Compound & Symmetry & System & Method & Density of states within about 0.4 eV of the Fermi level [states/eV per atom] & Spin polarisation near the Fermi level [%] & Net spin moment of the cell [μB] & Largest spin moment on one atom [μB] \\
\hline
AlCoIrTi & F-43m & Ru_Ir center, 1/8 substitution & r2SCAN meta-GGA & 0.284 & 93.26 & 7 & 1.250 \\